First-principles data

According to r²SCAN+rVV10, C7H6N2O5 in Cc, No. 9 has a distance to the next valence band of 0.00 eV.

According to r²SCAN+rVV10, LiBaBi in P63/mmc has a distance to the next valence band of 0.00 eV.

According to r²SCAN, Sn3GeO5 in P2_1, No. 4 has a distance to the next valence band of 0.66 eV.

According to r²SCAN+rVV10, PbBi2Te2Se2 in R-3m, No. 166 has a distance to the next valence band of 0.79 eV.

At the r²SCAN+rVV10 level, Sr5Al2As6 in Pbam, No. 55 shows a distance to the next valence band of 0.00 eV.

According to r²SCAN, Li2HgSnF8 in Cmmm has a distance to the next valence band of 0.99 eV.

At the r²SCAN+rVV10 level, TlAtBr2 in R-3m, No. 166 shows a distance to the next valence band of 0.00 eV.

At the r²SCAN+rVV10 level, (C4H6O4)(CH4N2S)2 in P-1 shows a distance to the next valence band of 0.02 eV.